Relaxed structures from a DFT study of AlH(CH3)2 adsorbed on Al-terminated γ-TiAl(110) precovered with 3.7 CH3CH(CH3)O per nm²

They can include metastable forms and reference structures, such as a clean host or a free molecule. Learned potentials proposed many of the starting structures, and made any amorphous part.

A slab (Al49C17H42O5Ti36), relaxed in rev-vdW-DF2 with the first 48 atoms held:
149
Lattice="12.1905 0 0 -4.0635 11.2331 0 0 0 30" pbc="T T F"
Al 0 1.404 6
Al 4.064 1.404 6
Al 8.127 1.404 6
Al 0 4.212 6
Al 4.064 4.212 6
Al 8.127 4.212 6
Al 0 7.021 6
Al 4.064 7.021 6
Al 8.127 7.021 6
Al 0 9.829 6
Al 4.064 9.829 6
Al 8.127 9.829 6
Ti 2.032 0 7.404
Ti 6.095 0 7.404
Ti 10.159 0 7.404
Ti 2.032 2.808 7.404
Ti 6.095 2.808 7.404
Ti 10.159 2.808 7.404
Ti -2.032 5.617 7.404
Ti 2.032 5.617 7.404
Ti 6.095 5.617 7.404
Ti -2.032 8.425 7.404
Ti 2.032 8.425 7.404
Ti 6.095 8.425 7.404
Al 0 1.404 8.808
Al 4.064 1.404 8.808
Al 8.127 1.404 8.808
Al 0 4.212 8.808
Al 4.064 4.212 8.808
Al 8.127 4.212 8.808
Al 0 7.021 8.808
Al 4.064 7.021 8.808
Al 8.127 7.021 8.808
Al 0 9.829 8.808
Al 4.064 9.829 8.808
Al 8.127 9.829 8.808
Ti 2.032 0 10.212
Ti 6.095 0 10.212
Ti 10.159 0 10.212
Ti 2.032 2.808 10.212
Ti 6.095 2.808 10.212
Ti 10.159 2.808 10.212
Ti -2.032 5.617 10.212
Ti 2.032 5.617 10.212
Ti 6.095 5.617 10.212
Ti -2.032 8.425 10.212
Ti 2.032 8.425 10.212
Ti 6.095 8.425 10.212
Al -0.001 1.414 11.623
Al 4.054 1.41 11.629
Al 8.132 1.412 11.629
Al 0.003 4.204 11.607
Al 4.065 4.198 11.618
Al 8.13 4.197 11.617
Al 0 7.033 11.615
Al 4.065 7.034 11.617
Al 8.133 7.028 11.608
Al -0.01 9.825 11.628
Al 4.068 9.823 11.624
Al 8.129 9.819 11.622
Ti 6.087 0.003 12.921
Ti -2.019 5.617 12.911
Ti 2.042 5.608 12.912
Ti 6.11 5.621 12.913
Ti 1.98 0 12.978
Ti 10.191 -0.001 12.984
Ti 2.015 8.416 13.05
Ti 6.098 8.417 13.043
Ti 2.036 2.809 13.051
Ti 6.096 2.816 13.061
Ti 10.147 2.81 13.05
Ti -2.018 8.426 13.053
Al -0.008 1.398 14.367
Al 4.104 1.419 14.422
Al 8.108 1.435 14.43
Al -0.031 4.183 14.406
Al 4.05 4.207 14.429
Al 8.114 4.218 14.429
Al -0.012 7.02 14.433
Al 4.038 7.029 14.41
Al 8.11 7.049 14.413
Al 0.057 9.82 14.427
Al 4.046 9.783 14.381
Al 8.12 9.833 14.366
O 3.979 11.195 15.637
O 3.909 0.007 15.72
O 0.117 5.576 15.717
O 4.179 5.638 15.724
O 8.249 5.648 15.717
H -2.1 11.028 16.406
H 2.012 5.365 16.53
H 6.088 5.679 16.532
H -2.046 5.717 16.555
C -1.091 11.185 16.84
H 2.749 2.107 16.912
C 0.978 5.483 16.897
C 5.049 5.681 16.901
C 9.1 5.683 16.909
H 5.973 0.888 17.026
H 5.018 7.846 17.041
H 0.627 3.347 17.092
H 9.167 3.526 17.121
H 1.202 7.631 17.107
H 8.957 7.844 17.093
H -0.811 9.065 17.139
C 3.773 11.035 17.07
H 5.035 3.53 17.154
H 3.271 10.055 17.197
H 5.769 10.225 17.333
H 7.392 1.886 17.455
H 9.702 0.745 17.628
C 6.921 0.898 17.581
C 2.994 1.271 17.586
C 0.576 4.261 17.707
C 4.805 4.437 17.737
C 8.873 4.411 17.708
C 0.863 6.766 17.7
C 8.79 6.942 17.703
C 4.784 6.968 17.665
C -0.723 10 17.713
C 5.127 11.011 17.759
H 3.975 1.458 18.049
H 7.813 4.313 17.991
H -0.179 6.936 18.012
H 3.731 7.03 17.978
H -0.449 4.359 18.095
H 3.757 4.383 18.07
H 7.746 6.947 18.05
H 0.312 10.092 18.078
H 2.244 1.253 18.394
H 8.165 10.337 18.537
H 1.26 4.137 18.562
H 5.452 4.442 18.629
H 9.476 4.418 18.63
H 1.486 6.704 18.606
H 5.418 7.014 18.565
H 9.447 7.004 18.586
H -1.4 9.933 18.577
H 6.713 0.753 18.653
H 5.005 10.825 18.837
C 8.121 10.473 19.632
H 10.963 2.069 19.749
H 7.18 9.998 19.955
Al 0.028 1.144 20.11
H -3.237 9.904 20.072
H 1.782 2.935 20.764
H 2.421 1.311 21.12
C 1.512 1.931 21.128
H 1.214 2.057 22.184

A slab (Al49C17H42O5Ti36), relaxed in rev-vdW-DF2 with the first 48 atoms held:
149
Lattice="12.1905 0 0 -4.0635 11.2331 0 0 0 27.5" pbc="T T F"
Al 0 1.404 6
Al 4.064 1.404 6
Al 8.127 1.404 6
Al 0 4.212 6
Al 4.064 4.212 6
Al 8.127 4.212 6
Al 0 7.021 6
Al 4.064 7.021 6
Al 8.127 7.021 6
Al 0 9.829 6
Al 4.064 9.829 6
Al 8.127 9.829 6
Ti 2.032 0 7.404
Ti 6.095 0 7.404
Ti 10.159 0 7.404
Ti 2.032 2.808 7.404
Ti 6.095 2.808 7.404
Ti 10.159 2.808 7.404
Ti -2.032 5.617 7.404
Ti 2.032 5.617 7.404
Ti 6.095 5.617 7.404
Ti -2.032 8.425 7.404
Ti 2.032 8.425 7.404
Ti 6.095 8.425 7.404
Al 0 1.404 8.808
Al 4.064 1.404 8.808
Al 8.127 1.404 8.808
Al 0 4.212 8.808
Al 4.064 4.212 8.808
Al 8.127 4.212 8.808
Al 0 7.021 8.808
Al 4.064 7.021 8.808
Al 8.127 7.021 8.808
Al 0 9.829 8.808
Al 4.064 9.829 8.808
Al 8.127 9.829 8.808
Ti 2.032 0 10.212
Ti 6.095 0 10.212
Ti 10.159 0 10.212
Ti 2.032 2.808 10.212
Ti 6.095 2.808 10.212
Ti 10.159 2.808 10.212
Ti -2.032 5.617 10.212
Ti 2.032 5.617 10.212
Ti 6.095 5.617 10.212
Ti -2.032 8.425 10.212
Ti 2.032 8.425 10.212
Ti 6.095 8.425 10.212
Al -0.003 1.415 11.614
Al 4.058 1.411 11.64
Al 8.137 1.414 11.635
Al 0.001 4.209 11.605
Al 4.064 4.193 11.622
Al 8.128 4.191 11.619
Al 0.002 7.038 11.615
Al 4.061 7.031 11.619
Al 8.128 7.022 11.598
Al -0.005 9.83 11.634
Al 4.07 9.825 11.629
Al 8.127 9.824 11.603
Ti -2.028 5.619 12.905
Ti 2.035 5.62 12.915
Ti 6.103 5.598 12.911
Ti 1.987 0.005 12.96
Ti 6.102 0.006 12.962
Ti 10.191 0.005 12.984
Ti 2.022 2.815 13.043
Ti 10.152 2.821 13.045
Ti -2.026 8.426 13.031
Ti 6.096 8.409 13.005
Ti 6.108 2.8 13.095
Ti 2.015 8.431 13.072
Al -0.009 1.405 14.34
Al 8.126 9.827 14.302
Al -0.03 4.19 14.413
Al 4.034 4.199 14.431
Al -0.028 7.026 14.427
Al 4.053 7.03 14.414
Al 8.091 7.063 14.372
Al 0.033 9.818 14.437
Al 4.04 9.783 14.396
Al 4.098 1.416 14.452
Al 8.125 1.411 14.455
Al 8.132 4.231 14.456
O 0.059 5.59 15.72
O 4.125 5.623 15.722
O 8.195 5.719 15.715
O -0.315 11.228 15.701
O 4.397 11.163 15.658
H -2.317 11.068 16.197
H 1.919 5.446 16.619
H 5.973 5.837 16.634
H -2.151 6 16.617
H 5.98 9.213 16.669
C -1.352 11.19 16.731
H 2.519 2.109 16.801
H 6.911 10.717 16.838
C 0.866 5.535 16.938
C 4.929 5.656 16.944
C 8.988 5.878 16.931
H 5.211 3.497 17.016
H 8.611 8.015 17.047
H -1.183 9.056 17.02
H 0.557 3.393 17.14
H 1.015 7.692 17.128
C 4.773 10.994 17.054
H 9.24 3.757 17.202
C 6.038 10.163 17.219
H 9.892 1.634 17.285
H 4.414 7.745 17.277
H 5.878 1.107 17.428
C 2.68 1.266 17.492
H 8.138 1.771 17.523
H 3.934 10.448 17.523
C 4.823 4.315 17.645
C -1.128 9.981 17.616
C 9.011 1.122 17.706
C 0.463 4.31 17.744
C 0.67 6.825 17.714
C 8.528 7.118 17.682
C 8.843 4.617 17.759
C 4.438 6.792 17.827
H 3.773 4.095 17.897
H 3.625 1.442 18.029
H 7.784 4.427 17.991
H -0.393 6.97 17.963
H 7.481 7.017 18.009
H -0.577 4.393 18.089
H -0.143 10.022 18.106
H 1.851 1.257 18.218
H 3.423 6.587 18.198
H 6.196 9.945 18.288
H -1.908 9.931 18.393
H 1.116 4.205 18.625
H 5.399 4.33 18.583
H 9.157 7.274 18.573
H 9.397 4.702 18.708
H 1.238 6.8 18.657
H 5.102 6.916 18.698
H 2.168 9.326 18.675
H 9.172 1.017 18.794
Al 6.25 0.701 18.922
C 2.296 10.05 19.493
H 6.959 2.997 19.929
H 3.266 9.843 19.978
C 6.489 2.076 20.309
H 1.523 9.833 20.252
H 5.516 2.373 20.74
H 7.102 1.703 21.146

A slab (Al48C15H35O5Ti36), relaxed in rev-vdW-DF2 with the first 48 atoms held:
139
Lattice="12.1905 0 0 -4.0635 11.2331 0 0 0 30" pbc="T T F"
Al 0 1.404 6
Al 4.064 1.404 6
Al 8.127 1.404 6
Al 0 4.212 6
Al 4.064 4.212 6
Al 8.127 4.212 6
Al 0 7.021 6
Al 4.064 7.021 6
Al 8.127 7.021 6
Al 0 9.829 6
Al 4.064 9.829 6
Al 8.127 9.829 6
Ti 2.032 0 7.404
Ti 6.095 0 7.404
Ti 10.159 0 7.404
Ti 2.032 2.808 7.404
Ti 6.095 2.808 7.404
Ti 10.159 2.808 7.404
Ti -2.032 5.617 7.404
Ti 2.032 5.617 7.404
Ti 6.095 5.617 7.404
Ti -2.032 8.425 7.404
Ti 2.032 8.425 7.404
Ti 6.095 8.425 7.404
Al 0 1.404 8.808
Al 4.064 1.404 8.808
Al 8.127 1.404 8.808
Al 0 4.212 8.808
Al 4.064 4.212 8.808
Al 8.127 4.212 8.808
Al 0 7.021 8.808
Al 4.064 7.021 8.808
Al 8.127 7.021 8.808
Al 0 9.829 8.808
Al 4.064 9.829 8.808
Al 8.127 9.829 8.808
Ti 2.032 0 10.212
Ti 6.095 0 10.212
Ti 10.159 0 10.212
Ti 2.032 2.808 10.212
Ti 6.095 2.808 10.212
Ti 10.159 2.808 10.212
Ti -2.032 5.617 10.212
Ti 2.032 5.617 10.212
Ti 6.095 5.617 10.212
Ti -2.032 8.425 10.212
Ti 2.032 8.425 10.212
Ti 6.095 8.425 10.212
Al 0.001 1.391 11.617
Al 4.066 1.39 11.617
Al 8.134 1.399 11.606
Al 0.002 4.228 11.619
Al 4.067 4.221 11.608
Al 8.13 4.228 11.616
Al 0.007 7.014 11.631
Al 4.064 7.011 11.622
Al 8.118 7.015 11.629
Al 0.007 9.837 11.626
Al 4.066 9.838 11.62
Al 8.118 9.834 11.629
Ti 2.045 2.814 12.912
Ti 6.109 2.813 12.91
Ti 10.17 2.806 12.914
Ti -2.04 8.425 12.924
Ti 6.098 0.008 13.039
Ti 2.028 5.612 13.05
Ti 2.067 8.425 12.984
Ti 6.048 8.422 12.976
Ti 2.021 0.007 13.058
Ti 10.168 0 13.05
Ti 6.105 5.617 13.053
Ti 10.151 5.615 13.062
Al -0.016 1.396 14.428
Al 4.051 1.405 14.416
Al 8.104 1.378 14.408
Al -0.022 4.22 14.416
Al 4.045 4.237 14.414
Al 8.115 4.215 14.431
Al -0.023 6.994 14.43
Al 4.058 7.024 14.364
Al 8.174 7.011 14.434
Al 4.061 9.825 14.358
Al 8.178 9.834 14.438
Al -0.023 9.876 14.389
O 0.013 8.466 15.647
O 0.122 2.819 15.725
O 4.184 2.822 15.713
O 8.242 2.773 15.717
O 7.968 8.416 15.737
H 5.993 8.482 16.368
H 10.146 2.654 16.531
H 2.036 2.915 16.514
H 6.07 2.949 16.561
C 6.998 8.424 16.832
C 9.106 2.711 16.897
C 5.028 2.848 16.907
C 1.002 2.867 16.893
H 5.223 0.689 17.043
H 6.935 6.264 16.958
H 8.904 0.554 17.071
H 1.087 0.712 17.113
H 9.21 4.866 17.119
H 0.877 5.021 17.073
C 0.033 8.614 17.097
H 2.175 8.942 17.138
H 7.108 10.569 17.08
H 4.735 4.984 17.169
H -2.037 8.02 17.258
H -0.197 9.679 17.294
H 1.691 7.25 17.4
H -0.877 6.688 17.5
C 7.111 7.13 17.616
C 1.425 8.297 17.62
C 4.865 1.533 17.655
C 8.774 1.457 17.69
C 0.819 1.6 17.709
C 8.921 3.981 17.709
C 0.691 4.125 17.686
C -1.066 7.755 17.699
C 7.23 9.657 17.684
C 4.65 4.054 17.753
H 3.807 1.36 17.911
H -0.224 1.497 18.047
H -0.361 4.133 18.012
H 7.871 4.095 18.022
H 7.736 1.484 18.053
H 3.618 3.969 18.124
H 8.107 7.029 18.075
H 8.243 9.652 18.116
H 6.353 7.107 18.415
H 6.497 9.694 18.506
H 9.445 1.371 18.56
H 1.469 1.624 18.598
H 5.447 1.55 18.589
H 9.548 3.952 18.614
H 5.325 4.135 18.62
H 1.331 4.187 18.58
H 1.469 8.449 18.71
H -1.113 7.899 18.79
